Simulation summary

HSE06 gives polar orthorhombic (Pca21) Hf0.5Zr0.5O2 with N on 6.25% of the anion sites and compensating vacancies on 3.12% of the O sites (stress-free, one quasi-random Hf16Zr16O58N4 cell, single domain, axis 1 the long one and 3 along the polarization as counted from fluorite) (remark: not checked against measurements; functionals disagree widely) a d33 of 0.6 pm/V and a d33,f (clamped film, along c) of -0.25 pm/V.

HSE06 gives Mg and Zr co-doped wurtzite AlN (25% and 25% of cation sites, respectively) (stress-free, one quasi-random Al24Mg12Zr12N48 cell, single domain) (remark: the same calculation in r2SCAN+rVV10 missed its lab check) a d33 of 45.5 pm/V, a d31 of -15.8 pm/V, a d15 of -2.5 pm/V and a d33,f (clamped film, along c) of 20.56 pm/V.

r2SCAN+rVV10 gives polar orthorhombic (Pca21) ZrO2 with Y on 12.5% of the cation sites and W on 6.25% of the cation sites (stress-free, one quasi-random Zr26Y4W2O64 cell, single domain, axis 1 the long one and 3 along the polarization as counted from fluorite) (remark: not checked against measurements) a d33 of -3.3 pm/V, a d31 of -4.4 pm/V, a d32 of -3.1 pm/V, a d15 of -4.1 pm/V, a d24 of 8.4 pm/V and a d33,f (clamped film, along c) of -5.51 pm/V.

LDA predicts that Si,C-codoped wurtzite Al0.75Sc0.25N with 2.08% of the cation sites occupied by Si and 2.08% of the anion sites by C (stress-free, one quasi-random Al35Sc12SiCN47 cell, single domain) (remark: the same calculation in r2SCAN+rVV10 missed its lab check) has a d33 of 20.1 pm/V, a d31 of -7.3 pm/V, a d15 of -2.8 pm/V and a d33,f (clamped film, along c) of 11.35 pm/V.

r2SCAN predicts that wurtzite AlN with 41.7% Sc on the cation sublattice, the Sc atoms filling neighboring basal planes in turn (stress-free, Al28Sc20N48 cell, single domain) has a d33 of 11.9 pm/V, a d31 of -4.9 pm/V, a d15 of -4.4 pm/V and a d33,f (clamped film, along c) of 6.81 pm/V.

r2SCAN predicts that polar orthorhombic (Pca21) Hf0.5Zr0.5O2 with Ba on 3.12% of the cation sites and compensating vacancies on 1.56% of the O sites (stress-free, one quasi-random Zr16Hf15BaO63 cell, single domain, axis 1 the long one and 3 along the polarization as counted from fluorite) (remark: not checked against measurements) has a d33 of -1.7 pm/V, a d31 of -3.8 pm/V, a d32 of -3.1 pm/V, a d15 of -4.0 pm/V, a d24 of 6.8 pm/V and a d33,f (clamped film, along c) of -3.69 pm/V.

r2SCAN gives wurtzite AlN with Mg on 12.5% of the cation sites and Ti on 12.5% of the cation sites (stress-free, one quasi-random Al36Mg6Ti6N48 cell, single domain) (remark: the same calculation in r2SCAN+rVV10 missed its lab check) a d33 of 9.8 pm/V, a d31 of -3.6 pm/V, a d15 of -2.1 pm/V and a d33,f (clamped film, along c) of 6.82 pm/V.

HSE06 gives polar orthorhombic (Pca21) Hf0.5Zr0.5O2 with Sr on 9.38% of the cation sites and compensating vacancies on 4.69% of the O sites (stress-free, one quasi-random Zr15Hf14Sr3O61 cell, single domain, axis 1 the long one and 3 along the polarization as counted from fluorite) (remark: not checked against measurements) a d33 of -2.2 pm/V, a d31 of -1.7 pm/V, a d32 of -2.4 pm/V, a d15 of 1.3 pm/V, a d24 of 7.4 pm/V and a d33,f (clamped film, along c) of -3.44 pm/V.

r2SCAN+rVV10 predicts that polar orthorhombic (Pca21) HfO2 with Sc on 6.25% of the cation sites and W on 3.12% of the cation sites (stress-free, one quasi-random Hf29Sc2WO64 cell, single domain, axis 1 the long one and 3 along the polarization as counted from fluorite) (remark: not checked against measurements) has a d33 of -2.1 pm/V, a d31 of -3.4 pm/V, a d32 of -1.9 pm/V, a d15 of -2.9 pm/V, a d24 of 6.6 pm/V and a d33,f (clamped film, along c) of -3.63 pm/V.

PBEsol gives orthorhombic Pca2_1 HfO2 with La and Al on 3.12% and 3.12% of the cation sites and compensating V_O on 1.56% of the O sites (stress-free, one quasi-random Hf30LaAlO63 cell, single domain, axis 1 the long one and 3 along the polarization as counted from fluorite) (remark: not checked against measurements) a d33 of -2.8 pm/V, a d31 of -2.1 pm/V, a d32 of -2.6 pm/V, a d15 of -2.4 pm/V, a d24 of 6.0 pm/V and a d33,f (clamped film, along c) of -4.30 pm/V.

PBEsol predicts that Mg and Si co-doped wurtzite Al0.67Sc0.33N (4.17% and 4.17% of cation sites, respectively) (stress-free, one quasi-random Al28Sc16Si2Mg2N48 cell, single domain) (remark: the same calculation in r2SCAN+rVV10 missed its lab check) has a d33 of 30.0 pm/V, a d31 of -10.8 pm/V, a d15 of -2.8 pm/V and a d33,f (clamped film, along c) of 14.46 pm/V.

LDA gives polar orthorhombic (Pca21) ZrO2 with La on 3.12% of the cation sites and Ta on 3.12% of the cation sites (stress-free, one quasi-random Zr30LaTaO64 cell, single domain, axis 1 the long one and 3 along the polarization as counted from fluorite) (remark: not checked against measurements) a d33 of -4.1 pm/V, a d31 of -1.2 pm/V, a d32 of -2.5 pm/V, a d15 of -2.0 pm/V, a d24 of 9.6 pm/V and a d33,f (clamped film, along c) of -5.40 pm/V.

r2SCAN+rVV10 predicts that wurtzite AlN with Sc on 50% of the cation sites, with the dopants confined to every second basal plane (stress-free, Al24Sc24N48 cell, single domain) (remark: functionals disagree widely) has a d33 of 20.5 pm/V and a d33,f (clamped film, along c) of 9.61 pm/V.

LDA gives w-Zn0.67Mg0.33O:Ca with Ca at 4.17% of cation sites (stress-free, one quasi-random Zn30Mg16Ca2O48 cell, single domain) (remark: the same calculation in r2SCAN+rVV10 missed its lab check) a d33 of 18.5 pm/V, a d31 of -8.3 pm/V, a d15 of -11.7 pm/V and a d33,f (clamped film, along c) of 8.37 pm/V.

PBEsol predicts that Zn,O-codoped wurtzite Al0.75Sc0.25N with 2.08% of the cation sites occupied by Zn and 2.08% of the anion sites by O (stress-free, one quasi-random Al35Sc12ZnN47O cell, single domain) (remark: the same calculation in r2SCAN+rVV10 missed its lab check) has a d33 of 18.1 pm/V, a d31 of -6.8 pm/V, a d15 of -3.1 pm/V and a d33,f (clamped film, along c) of 10.44 pm/V.

r2SCAN+rVV10 predicts that wurtzite GaN alloyed with Sc at 25% of cation sites, where Sc-containing and Sc-free basal cation planes alternate (stress-free, Ga36Sc12N48 cell, single domain) (remark: this method missed its lab check) has a d33 of 6.2 pm/V, a d31 of -2.6 pm/V, a d15 of -4.3 pm/V and a d33,f (clamped film, along c) of 4.07 pm/V.

r2SCAN+rVV10 predicts that orthorhombic Pca2_1 ZrO2 with Al and Si on 6.25% and 3.12% of the cation sites and compensating V_O on 1.56% of the O sites (stress-free, one quasi-random Zr29Al2SiO63 cell, single domain, axis 1 the long one and 3 along the polarization as counted from fluorite) (remark: not checked against measurements; the polar phase is strongly distorted) has a d33 of -2.0 pm/V, a d31 of -0.2 pm/V, a d32 of -4.2 pm/V, a d15 of -4.7 pm/V, a d24 of 14.2 pm/V and a d33,f (clamped film, along c) of -3.66 pm/V.

HSE06 predicts that polar orthorhombic (Pca21) HfO2 with Cd on 9.38% of the cation sites and compensating vacancies on 4.69% of the O sites (stress-free, one quasi-random Hf29Cd3O61 cell, single domain, axis 1 the long one and 3 along the polarization as counted from fluorite) (remark: not checked against measurements) has a d33 of -1.2 pm/V, a d31 of 0.1 pm/V, a d32 of -2.8 pm/V, a d15 of 4.5 pm/V, a d24 of 7.6 pm/V and a d33,f (clamped film, along c) of -2.17 pm/V.

LDA predicts that wurtzite AlN with Be on 8.33% of the cation sites and O on 8.33% of the anion sites (stress-free, one quasi-random Al44Be4N44O4 cell, single domain) (remark: the same calculation in r2SCAN+rVV10 missed its lab check) has a d33 of 6.2 pm/V, a d31 of -2.0 pm/V, a d15 of -2.3 pm/V and a d33,f (clamped film, along c) of 5.07 pm/V.

r2SCAN predicts that w-GaN:Dy with Dy at 33.3% of cation sites (stress-free, one quasi-random Ga32Dy16N48 cell, single domain) (remark: the same calculation in r2SCAN+rVV10 missed its lab check) has a d33 of 13.8 pm/V, a d31 of -6.1 pm/V, a d15 of -5.2 pm/V and a d33,f (clamped film, along c) of 7.39 pm/V.

PBEsol predicts that w-GaN:Sc with Sc at 33.3% of cation sites (stress-free, one quasi-random Ga32Sc16N48 cell, single domain) (remark: the same calculation in r2SCAN+rVV10 missed its lab check) has a d33 of 13.4 pm/V, a d31 of -5.3 pm/V, a d15 of -3.5 pm/V and a d33,f (clamped film, along c) of 7.69 pm/V.

LDA gives polar orthorhombic (Pca21) HfO2 with Pr on 12.5% of the cation sites and compensating vacancies on 3.12% of the O sites (stress-free, one quasi-random Hf28Pr4O62 cell, single domain, axis 1 the long one and 3 along the polarization as counted from fluorite) (remark: not checked against measurements; the polar phase is strongly distorted) a d33 of -0.8 pm/V, a d31 of 1.0 pm/V, a d32 of -1.1 pm/V, a d15 of 4.6 pm/V, a d24 of 9.2 pm/V and a d33,f (clamped film, along c) of -0.90 pm/V.

LDA predicts that wurtzite ZnO with Na on 8.33% of the cation sites and Ga on 8.33% of the cation sites (stress-free, one quasi-random Zn40Na4Ga4O48 cell, single domain) (remark: the same calculation in r2SCAN+rVV10 missed its lab check) has a d33 of 14.3 pm/V, a d31 of -6.6 pm/V, a d15 of -13.7 pm/V and a d33,f (clamped film, along c) of 6.98 pm/V.

r2SCAN gives Ca and V co-doped wurtzite AlN (8.33% and 4.17% of cation sites, respectively) (stress-free, one quasi-random Al42Ca4V2N48 cell, single domain) (remark: the same calculation in r2SCAN+rVV10 missed its lab check) a d33 of 7.1 pm/V, a d31 of -2.8 pm/V, a d15 of -2.8 pm/V and a d33,f (clamped film, along c) of 4.97 pm/V.